rhombohedral ScInAl2O6 (R3) | GGA-PBEsol (remark: doubtful: it includes the strain energy of another functional's geometry) | excess enthalpy over a mechanical mixture of R3c InAlO3 and R3c ScAlO3: 4.569 meV atom⁻¹